{"compound": "wurtzite SiGe", "space_group": "P63mc", "system": "(10-10) surface, 10.1 Å film, hydrogen-capped", "method": "HSE06@PBE", "calculated minimum direct band gap [eV]": 1.471}